bare amorphous InGaZnO4, C atom (bonded to 2 H, C and Ga; one of 2 alike) of intact adsorbed GaEt3, coverage 0.86 per nm²
functional: r²SCAN+rVV10
remark: one small patch, and a learned potential made the glass; partly dissociated, with a bond stretched by over 18%; at best metastable, as a reacted form is lower
shortest bond length C-H: 1.09 Å
longest bond length C-H: 1.10 Å
bond length C-C: 1.53 Å
bond length C-Ga: 1.95 Å
height above the adsorbate-free surface's top heavy atom: 1.1 Å

gaseous ZnEt2(NHMe2), name: (dimethylamine)diethylzinc
functional: PBE0-D3(BJ)//ωB97X-D3(BJ)
remark: not checked against measurements
vertical ionization energy: 7.62 eV
adiabatic ionization energy: 6.87 eV

Hf0.5Zr0.5O2:Sr (Pca2₁, 9.38% cation-site substitution, 4.69% of O sites vacant for charge balance), fully relaxed, single Zr15Hf14Sr3O61 SQS
functional: HSE06
remark: not checked against measurements
mean optical permittivity: 4.36

amorphous In-Ga-Zn oxide (In:Ga:Zn = 5:1:6), O atom (neighbours Zn at 2.05 Å (which has 4 O), In at 2.09 Å (5 O), In at 2.19 Å (4 O); 2.15 Å from the defect) at an O vacancy (charge +1; the missing O was bonded to 4 In; nearest metals In at 1.7 Å, In at 2.2 Å, In at 2.3 Å, In at 2.4 Å and Zn at 3.7 Å)
functional: HSE06 on r²SCAN geometries
remark: a learned potential made the glass; it may ionize in a larger cell; this form is never the stable one in HSE06
net s spin on the atom (in its PAW sphere): 0.011 electrons
net p spin on the atom (in its PAW sphere): 0.053 electrons

reaction TiCl4(g) + 1/2 [AlCl3]2(g) + 7/2 H2(g) → TiAl(s) + 7 HCl(g)
functional: ωB97M-V with measured sublimation enthalpies and rev-vdW-DF2's formation energy of the solid
remark: this method missed its lab check
reaction enthalpy at 298 K: 6.66 eV

beta-trisilicon tetranitride, bismuth replacing silicon, total magnetic moment 1 μB for q = -2 and 0 μB for q = -3
functional: HSE06 + one-dimensional multiphonon theory
remark: it has rearranged away from the named sites; one vibration describes it poorly; the repulsion is overstated; depends on where the coupling is taken; such values missed their lab check badly, and real capture can be far faster
direct multiphonon capture cross-section at 300 K (electron capture at charge -2): 4.2e-20 cm²
direct multiphonon capture cross-section at 150 K (electron capture at charge -2): 1.2e-21 cm²
direct multiphonon capture cross-section at 450 K (electron capture at charge -2): 2.2e-19 cm²
direct multiphonon capture coefficient at 300 K (electron capture at charge -2): 5.8e-13 cm³/s
activation energy of the capture cross-section near 300 K (electron capture at charge -2): 0.11 eV

hydroxylated α-Al2O3(0001) termination with 15.3 μ-OH/nm², C atom (bonded to 2 H, C and Al; one of 3 alike) of intact adsorbed AlEt3, adsorbed at an areal density of 0.73/nm²
functional: PBEsol ΔSCF on r²SCAN+rVV10 geometries
remark: its lab check passed, but had no case like this
core-level C 1s binding energy (from the vacuum level of the adsorbate-free surface, calibrated to one measured line): 287.69 eV

atomic Cl adsorbed on bare CoSi2(111), ending in a Si-Co-Si trilayer, areal density of adsorbates: 0.91 nm⁻²
functional: r²SCAN+rVV10
net Bader charge on the adsorbate: -0.68 e
work function change on adsorption: -0.11 eV
magnitude of the adsorbate's Hirshfeld spin moment: 0.00 μB

O2 molecule at an interstitial site in amorphous InGaZnO with an In:Ga:Zn ratio of 2:3:1
functional: DD-PBE0
remark: a learned potential made the glass; not checked against measurements, and a related check on crystals missed
standard deviation over sites beside voids of the effective correlation energy U: 0.39 eV

low quartz (silicon dioxide), copper replacing silicon, charge -1, spin 1, about C2 symmetry, nucleus: Si with 4 O at 1.59 to 1.63 Å, 3.11 Å from the atom with the most spin, mean of 2 alike
functional: r²SCAN on HSE06 geometries
net spin on the atom (in its Voronoi cell): 0.008 electrons

beta-gallia, indium replacing gallium neighboring the hydrogen interstitial, charge +1, at a 6-fold site of Ga, C1 symmetry, local vibrational mode: the 3rd highest of 3, a bend or wag of H across its bond to O
functional: HSE06 at r²SCAN's lattice
remark: may lie within the host's longitudinal optical band
harmonic wavenumber (80-site cell, one k-point): 856 cm-1

gas-phase dissociative ionization e⁻ + GeCl2(NMe2)2 → GeCl(NMe2)2⁺ + Cl + 2 e⁻
functional: PBE0-D3(BJ)//ωB97X-D3(BJ)
remark: not checked against measurements
thermochemical threshold energy at 0 K: 10.46 eV

reaction Ti(N(CH3)2)2(NH3)* → Ti(HN(CH3)2)(N(CH3)2)(NH2)* on N/Ti-terminated TiN(100)
functional: RPBE//rev-vdW-DF2
activation barrier from the adsorbed reactant: 0.73 eV

the reaction C2H6* → C2H5* + H* on Mo(111)
functional: harmonic transition-state theory on rev-vdW-DF2
remark: this method missed its lab check on barriers
log10 of the forward rate constant in s⁻¹ (200 °C): 7.8
log10 of the forward rate constant in s⁻¹ (300 °C): 8.5
log10 of the forward rate constant in s⁻¹ (400 °C): 9.0
log10 of the backward rate constant in s⁻¹ (300 °C, per site at unit coverages): 5.0
log10 of the reaction probability per collision from the gas (300 °C): -3.5

lone platinum (Pt) atom on free-standing monolayer h-BN with a six-atom vacancy (one ring) singly H-terminated at each of 6 rim atoms
functional: r²SCAN+rVV10
remark: this method missed its lab check; the highest hop lies on one face, not in the crossing
energy relative to the free atom (at the transition state for passing through): -1.33 eV
energy relative to bulk Pt (at the transition state for passing through): 4.78 eV
energy relative to an adatom on the pristine sheet (at the transition state for passing through): 0.38 eV

the transition state of the gas-phase ligand exchange WF6 + BH3 → WHF5 + BH2F, singlet path, step 2 of 2
functional: ωB97X-V
magnitude of the imaginary frequency: 119 cm-1
total Hirshfeld charge on the first reactant's atoms: -0.06 e

amorphous mixed oxide of indium, gallium and zinc in the atomic proportions 10:1:1, O atom (of a hydroxyl; neighbours In at 2.11 Å (which has 6 O), In at 2.13 Å (6 O); H at 0.973 Å; 0.97 Å from the defect) at interstitial H (charge +1; as a hydroxyl; nearest metals In at 2.6 Å, In at 2.6 Å, Ga at 2.7 Å, In at 3.1 Å and Zn at 3.2 Å)
functional: r²SCAN with half a core hole
remark: such values missed their lab check; a learned potential made the glass
shift of the onset of the O K-edge absorption (relative to the same atom without the defect): 2.58 eV
shift of the centroid of the O K-edge absorption (relative to the same atom without the defect): 1.42 eV

InP (indium(III) phosphide), arsenic replacing indium, energetically preferred configuration in each charge state
functional: HSE06
change in formation energy at a hydrostatic volume change of -1.5% (charge +2, Fermi level at the valence band top): -33 meV
change in formation energy at a hydrostatic volume change of +1.5% (charge +2, Fermi level at the valence band top): 30 meV
change in formation energy at -2% biaxial strain in the (001) plane (charge +2, Fermi level at the valence band top): 103 meV
change in formation energy at +2% biaxial strain in the (001) plane (charge +2, Fermi level at the valence band top): 286 meV
change in formation energy at -1% strain under uniaxial stress along [110] (charge +2, Fermi level at the valence band top): 92 meV
change in formation energy at +1% strain under uniaxial stress along [110] (charge +2, Fermi level at the valence band top): 73 meV

gas-phase reaction SiI3N(CH3)2 → SiI2N(CH3)2 + I
functional: a collision-limit estimate on r²SCAN-D4//PBE0-D3(BJ) with Lindemann falloff
remark: not checked against measurements
log10 of an upper bound on the rate constant in s⁻¹ (300 °C, in 100 Pa of N2): -6.9

m-phase Hf0.5Zr0.5O2 (P21/c) containing germanium at 3.12% and titanium at 3.12% of all cations, fully relaxed, single Hf15Zr15GeTiO64 SQS
functional: r²SCAN+rVV10
remark: not checked against measurements
Hill bulk modulus: 185 GPa
Hill shear modulus: 91 GPa

B-tantalum(V) oxide, tin replacing tantalum
functional: HSE06
remark: this charge state isn't settled
distance from the Sn atom to its nearest neighbour, O (charge +1): 1.93 Å
displacement of the Sn atom from the lattice site (charge +1): 0.24 Å
distance from the Sn atom to its nearest neighbour, O (charge 0): 1.99 Å
displacement of the Sn atom from the lattice site (charge 0): 0.16 Å
distance from the Sn atom to its nearest neighbour, O (charge -1): 1.97 Å
displacement of the Sn atom from the lattice site (charge -1): 0.06 Å

AlN (aluminium nitride), gallium replacing aluminum neighboring the hydrogen interstitial, q = +1
functional: r2SCAN
remark: such values missed their lab check
initial-state N 1s binding-energy shift from the perfect crystal (one atom 1.0 Å from the defect's centre): 1.44 eV
initial-state N 1s binding-energy shift from the perfect crystal (mean over 2 atoms 2.4 Å from the defect's centre): 0.61 eV
initial-state N 1s binding-energy shift from the perfect crystal (one atom 2.7 Å from the defect's centre): 0.63 eV
initial-state N 1s binding-energy shift from the perfect crystal (one atom 2.8 Å from the defect's centre): 0.53 eV
initial-state N 1s binding-energy shift from the perfect crystal (one atom 3.4 Å from the defect's centre): 0.63 eV
initial-state N 1s binding-energy shift from the perfect crystal (one atom 3.5 Å from the defect's centre): 0.62 eV

β-carborundum, calcium replacing silicon, charge state +1, 3 unpaired electrons, free-carrier scattering neglected, defect concentration 1 × 10²⁰ cm⁻³
functional: HSE06 (partly with r²SCAN force constants) + T-matrix and Boltzmann transport
remark: the same calculation in r2SCAN missed its lab check on dopants that give free carriers; leaves out scattering by the defect's spin or reorientation; may not be converged in the phonon mesh; from a small supercell, whose images affect the defect strongly
lattice thermal conductivity at 300 K (with only the defect's mass change): 451 W/(m K)

ZrO2:La (12.5 cat%) in the monoclinic P21/c phase with compensating V_O on 3.12% of sites, fully relaxed, single Zr28La4O62 SQS
functional: r²SCAN+rVV10
remark: not checked against measurements; the polar phase is strongly distorted
energy relative to the polar Pca21 phase: 7.0 meV per formula unit

hydroxylated monoclinic HfO2(-111), with 2.3 terminal OH and 2.3 bridging OH per nm², after replacing 3.1 OH per nm² by F, surface unit cell of 1.31 nm²
functional: r²SCAN+rVV10
number of broken back bonds in the cell: 0.0

subsurface O interstitial in Ir(111), 1.7 O/nm², most stable site at depth ≤ 2.15 Å
functional: rev-vdW-DF2
largest displacement of a host atom: 0.42 Å
strain energy of the host lattice: 2.19 eV

hydroxylated monoclinic ZrO2(-111) with 4.5 μ-OH per nm², after adsorbing 1.5 HF/nm², reaction HF(g) → HF(surface, split or whole), surface unit cell of 1.33 nm²
functional: rev-vdW-DF2//r²SCAN+rVV10
remark: not checked against measurements; a rebuilt layer, which a real surface needn't reach
mean reaction energy (from zero up to this coverage): -1.64 eV
mean reaction energy (from 0.8 per nm² up to this coverage): -1.63 eV

[Zn(NH2OH)2(H2O)4]²⁺ in aqueous solution, octahedral, singlet, ligand bound by 1 O on N and 1 amine N, protonated at O on N and amine N; ligand, in any protonation state: hydroxylamine
functional: ωB97M-V/SMD//B3LYP-D4 with no outer waters
remark: a structure keeps a stray imaginary mode
Wiberg bond order from Zn to the ligand's O on N: 0.13
Wiberg bond order from Zn to the ligand's amine N: 0.16
lowest Wiberg bond order from Zn to water: 0.09
highest Wiberg bond order from Zn to water: 0.11

HfO2:Ca (3.12 cat%) in the monoclinic P21/c phase with compensating V_O on 1.56% of sites, epitaxially strained to the (111) plane of the polar phase at +1% biaxial strain, in its own lowest-energy orientation, single Hf31CaO63 SQS
functional: HSE06 on r²SCAN+rVV10 geometries
remark: not checked against measurements
highest filled level relative to the polar Pca21 film's (aligned at the anions): -0.11 eV
lowest empty level relative to the polar Pca21 film's (aligned at the anions): -0.07 eV

Si at the Σ5 (310)[001] symmetric tilt grain boundary in fcc Cu, most stable interstitial site, one solute atom per 0.81 nm²
functional: r2SCAN
remark: this method missed its lab check
segregation energy from a substitutional site in bulk Cu (negative if bound): -0.14 eV

reaction Rh(EtCp)(CO)2* → Rh(EtCp)(CO)* + CO* on Rh(111)
functional: r²SCAN+rVV10//rev-vdW-DF2
remark: the same calculation in rev-vdW-DF2 missed its lab check; it probably has a faster way to split; the slab's lower magnetic state isn't used
activation barrier from the adsorbed reactant: 0.02 eV
energy of the transition state relative to the gas-phase reactant: -3.87 eV

gas-phase dissociation MoCl2(OEt)⁻ → MoCl(OEt)⁻ + Cl
functional: ωB97M-V//ωB97X-D3(BJ)
remark: not checked against measurements
dissociation energy at 0 K: 4.55 eV